Computed values

[r2SCAN+rVV10] 5-layer stack of MoS2 in AbA BcB CaC AcA BaB stacking, sites labeled bottom to top, uppercase for anions and lowercase for cations (remark: not checked against measurements): mean electrostatic potential at layer 5's atoms minus layer 4's (from the bottom) = 47.2 mV, electron transfer upward from layer 4 to layer 5 = -1.69 ×10¹² cm⁻²